Calculated properties

Crystal	Case	Theory	Remark	Result
interstitial C near the interface of nitrided SiO2 on the polar faces of 4H-SiC	0.6 Å into the amorphous SiO2 from interface 2, the C face, (000-1), of 4H-SiC against nitrided SiO2, bonded to 1 C + 1 O at charge +2, bonded to 1 C + 1 O + 1 Si at charge -2	HSE06	one site in one model	net spin moment (charge state +1) 1 μB; length of the C atom's shortest bond, to O (charge state +1) 1.201 Å; intrinsic atomic orbital (IAO) charge of the C atom (charge state +1) 0.16 e; largest Hirshfeld spin of one atom, on O (charge state +1) 0.39 μB
In_Si + H near the HfO₂/Si(001) interface	3.0 Å deep in Si, interface 1, top HfO₂/Si(001) interface	HSE06	one site in one model; its depth differs with its charge	net spin moment (charge state 0) 0.00 μB
interstitial O near the interface of SiO2 on the polar faces of Al0.25Ga0.75N	0.3 Å into the amorphous SiO2 from interface 2, the N face, (000-1), of Al0.25Ga0.75N against SiO2, bonded to 1 Ga + 1 O + 1 Si at charge +2, bonded to 1 Ga + 1 Si at charge -2	HSE06	one site in one model; the defect moves or rebonds away from this site	net spin moment (charge state 0) 0.00 μB; length of the O atom's shortest bond, to Si (charge state 0) 1.590 Å; intrinsic atomic orbital (IAO) charge of the O atom (charge state 0) -0.86 e
free-standing h-BN monolayer with one B vacancy and one Si atom on its surface	at its landing site	RPBE-D3(0) on r2SCAN+rVV10 geometries	-	net spin moment 1 μB
Ge dangling bond (backed by two Si and one Ge) with added SH near the interface of SiO2 on relaxed Si0.25Ge0.75(001)	1.4 angstroms inside the Si₀.₂₅Ge₀.₇₅ from interface 1	HSE06	one site in one model; its depth differs with its charge	net spin moment (charge state 0) 0.00 μB
a Si vacancy near the interface of Si2N2O on Si(001)	3.5 Å into the Si from interface 1, at a site bonded to 4 Si	HSE06	one site in one model	net spin moment (charge state -2) 2 μB; shortest distance across the vacancy, Si-Si (charge state -2) 3.44 Å; largest Hirshfeld spin of one atom, on Si (charge state -2) 0.47 μB
adatom of vanadium on free-standing monolayer 2H-WS2	-	HSE06	such sites, shapes and spins missed their lab check	net spin moment (charge +2) 3 μB; distance from the V atom to its nearest neighbour, S (charge +2) 2.41 Å; height of the V atom above the sheet's outer atomic plane (charge +2) 1.54 Å; Bader charge of the V atom (charge +2) 1.35 e; net spin moment (charge +1) 4 μB; distance from the V atom to its nearest neighbour, S (charge +1) 2.42 Å
one Br atom on free-standing graphene with a divacancy	at the transition state for passing through	RPBE-D3(0) on r2SCAN+rVV10 geometries	bonds of the sheet break open	net spin moment 1 μB
an O vacancy with added 2 F near the interface of HfO2/SiO2 on Si(001) (model 2)	0.0 Å into the Si from interface 1, the upper (001) face of Si against SiO2	HSE06	one site in one model	net spin moment (charge state +2) 0.00 μB
defect complex of N_O and H near the interface of amorphous HfO₂ on amorphous In₃GaZn₂O₈	at a depth of 6.4 Å in amorphous In₃GaZn₂O₈ from interface 1	HSE06	one site in one model; the passivant doesn't stay bonded at the defect; its depth differs with its charge	net spin moment (charge state +6) 0.00 μB
one H atom on freestanding graphene with a 21.8° 5-7 tilt boundary	at the TS for diffusion through the layer	rev-vdW-DF2 on r2SCAN+rVV10 geometries	bonds of the sheet break open	net spin moment 1 μB
gallium on the arsenic site near the HfO₂/GaAs(110) interface	3.1 Å into the GaAs from interface 1, the upper (110) face of GaAs against HfO₂, site bonded to 4 Ga	HSE06	one site in one model	net spin moment (charge state +1) 1 μB; length of the Ga atom's shortest bond, to Ga (charge state +1) 2.458 Å; intrinsic atomic orbital (IAO) charge of the Ga atom (charge state +1) 0.09 e; largest Hirshfeld spin of one atom, on Ga (charge state +1) 0.24 μB
C on O's site with added H near the interface of amorphous Al2O3 on bixbyite In2O3(001)	0.4 Å into the amorphous Al2O3 from interface 1	HSE06	one site in one model; the passivant doesn't stay bonded at the defect; its depth differs with its charge	net spin moment (charge state +6) 1 μB; largest Hirshfeld spin of one atom, on C (charge state +6) 0.29 μB
Ge on Si's site near the interface of SiO2 on Si0.75Ge0.25(001) strained to Si	1.6 Å into the amorphous SiO2 from interface 2, at a site bonded to 4 O	HSE06	one site in one model	net spin moment (charge state 0) 0.00 μB; length of the Ge atom's shortest bond, to O (charge state 0) 1.717 Å; intrinsic atomic orbital (IAO) charge of the Ge atom (charge state 0) 1.71 e
interstitial H near the interface of orthorhombic Hf0.5Zr0.5O2(100) on amorphous Al2O3	5.4 Å into the amorphous Al2O3 from interface 2, bonded to 1 O at charge +1, bonded to 2 Al at charge -1	HSE06	one site in one model; its depth differs with its charge	net spin moment (charge state -1) 0.00 μB; length of the H atom's shortest bond, to Al (charge state -1) 1.613 Å; intrinsic atomic orbital (IAO) charge of the H atom (charge state -1) -0.25 e
N_O near the a-Al₂O₃/a-InGa₃Zn₂O₈ interface	site with 2 Ga and 1 In neighbors in amorphous InGa₃Zn₂O₈, 1.1 Å away from interface 1	HSE06	one site in one model	net spin moment (charge state +1) 0.00 μB; length of the N atom's shortest bond, to O (charge state +1) 1.476 Å; intrinsic atomic orbital (IAO) charge of the N atom (charge state +1) -0.64 e
O vacancy with 2 neighboring O replaced by 2 N, near the a-HfO₂/a-SiO₂ interface	at a depth of 0.3 Å in amorphous HfO₂ from interface 1	HSE06	one site in one model	net spin moment (charge state -2) 0.00 μB
missing O atom near the interface of a GeO₂ film on Ge(111)	within a-GeO₂, 3.0 Å beyond interface 1, first shell of 2 Ge	HSE06	one site in one model	net spin moment (charge state +1) 1 μB; shortest distance across the vacancy, Ge-Ge (charge state +1) 5.36 Å; largest Hirshfeld spin of one atom, on Ge (charge state +1) 0.50 μB
lone Al adatom on free-standing phosphorene-like (puckered) monolayer SnSe	-	HSE06	such sites, shapes and spins missed their lab check	net spin moment (charge +2) 1 μB; distance from the Al atom to its nearest neighbour, Se (charge +2) 2.43 Å; height of the Al atom above the sheet's outer atomic plane (charge +2) 0.99 Å; Bader charge of the Al atom (charge +2) 1.44 e; net spin moment (charge +1) 0.0 μB; distance from the Al atom to its nearest neighbour, Se (charge +1) 2.72 Å
Fe_Pt in free-standing monolayer 1T-PtS₂	-	HSE06	such sites, shapes and spins missed their lab check	net spin moment (charge -1) 5 μB; distance from the Fe atom to its nearest neighbour, S (charge -1) 2.46 Å; Bader charge of the Fe atom (charge -1) 1.42 e
Si vacancy with added 3 H near the interface of pseudomorphic Si0.5Ge0.5 on Si(001)	depth in Si = 3.4 Å, relative to interface 1	HSE06	one site in one model	net spin moment (charge state +1) 0.00 μB
an N dangling bond (backed by two Si) with added H near the interface of Si3N4 on the polar faces of Al0.25Ga0.75N	3.3 Å into the amorphous Si3N4 from interface 1, the metal face, (0001), of Al0.25Ga0.75N against Si3N4	HSE06	one site in one model	net spin moment (charge state 0) 0.00 μB
As vacancy with extra H near the Ga-terminated GaAs(001)/Al₂O₃ interface	1.7 Å below interface 1 on the GaAs side, top Al₂O₃/cation-terminated GaAs(001) interface	HSE06	one site in one model; the passivant doesn't stay bonded at the defect; its depth differs with its charge	net spin moment (charge state 0) 0.00 μB; length of the H atom's shortest bond, to O (charge state 0) 1.006 Å; intrinsic atomic orbital (IAO) charge of the H atom (charge state 0) 0.39 e
N-for-O substitution with extra H near the interface of a-SiO₂ capping a-InGaZnO₄ (model 2)	at a depth of 6.4 Å in amorphous InGaZnO₄ from interface 1	HSE06	one site in one model	net spin moment (charge state +1) 1 μB; largest Hirshfeld spin of one atom, on N (charge state +1) 0.72 μB